First-principles data

When hexagonal Fe₂Ge in P6̄2m, #189 is calculated with PET-OMat-S (machine-learned potential), the lowest optical phonon at the zone centre (negative if imaginary) is 43.35 cm⁻¹. When tetragonal YCo₂Ga₂ in P4/nmm, #129 is calculated with PBEsol, the lowest optical phonon at the zone centre (negative if imaginary) is 59.14 cm⁻¹. We ran PET-OMAD-S (machine-learned potential) on Rb3HCl2 in P-3m1 and found that its lowest optical phonon at the zone centre (negative if imaginary) is 46.38 cm⁻¹. When rhombohedral Pt₃Cu₄ in R3m, #160 is calculated with MEAM (force field), the lowest optical phonon at the zone centre (negative if imaginary) is 34.07 cm⁻¹. We ran PET-OMAD-S (machine-learned potential) on tetragonal MoRu₃Al₂ in P4/mmm, #123 and found that its lowest optical phonon at the zone centre (negative if imaginary) is 121.5 cm⁻¹. We ran PET-OMAD-S (machine-learned potential) on CaZn2AlSi in I-4m2 and found that its lowest optical phonon at the zone centre (negative if imaginary) is 92.48 cm⁻¹. We ran PBEsol on tetragonal MgNbPt₂ in P4/mmm, #123 and found that its lowest optical phonon at the zone centre (negative if imaginary) is 91.71 cm⁻¹. When tetragonal MgLa₃Y₂ in P4/mmm, #123 is calculated with PBEsol, the lowest optical phonon at the zone centre (negative if imaginary) is 50.60 cm⁻¹. We ran PBEsol on HfSn2GeO8 in Cmmm and found that its lowest optical phonon at the zone centre (negative if imaginary) is 84.12 cm⁻¹. When Ba2PdSn6 in P-3m1 is calculated with PBEsol, the lowest optical phonon at the zone centre (negative if imaginary) is 45.34 cm⁻¹. When cubic TaPtCuZn in F4̄3m, #216 is calculated with PET-MAD-S 1.6 (machine-learned potential), the lowest optical phonon at the zone centre (negative if imaginary) is 119.8 cm⁻¹. When hexagonal BaCdOPo in P6₃mc, #186 is calculated with PBEsol, the lowest optical phonon at the zone centre (negative if imaginary) is 29.21 cm⁻¹. We ran PET-OMat-S (machine-learned potential) on orthorhombic Sc₃As₂Se in Immm, #71 and found that its lowest optical phonon at the zone centre (negative if imaginary) is 106.6 cm⁻¹. When orthorhombic MgPdAu₆ in Fmmm, #69 is calculated with PET-OMAD-S (machine-learned potential), the lowest optical phonon at the zone centre (negative if imaginary) is 62.95 cm⁻¹. We ran PET-OMat-S (machine-learned potential) on tetragonal CdZn₂SeTe₂ in I4̄m2, #119 and found that its lowest optical phonon at the zone centre (negative if imaginary) is 44.62 cm⁻¹. We ran PBEsol on hexagonal Sc₃PtGa₂Al₃ in P6̄2m, #189 and found that its lowest optical phonon at the zone centre (negative if imaginary) is 115.8 cm⁻¹. We ran PET-OMAD-S (machine-learned potential) on hexagonal InVSe₂ in P6̄m2, #187 and found that its lowest optical phonon at the zone centre (negative if imaginary) is 11.74 cm⁻¹. We ran PBEsol on tetragonal TaV₅W₄ in P4/mmm, #123 and found that its lowest optical phonon at the zone centre (negative if imaginary) is 39.68 cm⁻¹. When tetragonal V₃Ga₂ in P4/mbm, #127 is calculated with PET-OMat-S (machine-learned potential), the lowest optical phonon at the zone centre (negative if imaginary) is 94.51 cm⁻¹. When hexagonal Sc₆MnAs₂ in P6̄2m, #189 is calculated with PBEsol, the lowest optical phonon at the zone centre (negative if imaginary) is 106.9 cm⁻¹. We ran BLYP on orthorhombic Sr₂Ni₃ in Immm, #71 and found that its lowest optical phonon at the zone centre (negative if imaginary) is 98.45 cm⁻¹. When rhombohedral ordered Sr₀.₃₇₅Ca₀.₆₂₅ in R3̄m, #166 is calculated with MACE-MPA-0 (machine-learned potential), the lowest optical phonon at the zone centre (negative if imaginary) is 17.60 cm⁻¹. When Sc3Au2CuZn3 in P-62m is calculated with PBEsol, the lowest optical phonon at the zone centre (negative if imaginary) is 82.51 cm⁻¹. We ran PBEsol on tetragonal ordered Hf₂Sn₀.₅Ge₀.₅ in P4/mcc, #124 and found that its lowest optical phonon at the zone centre (negative if imaginary) is 61.13 cm⁻¹.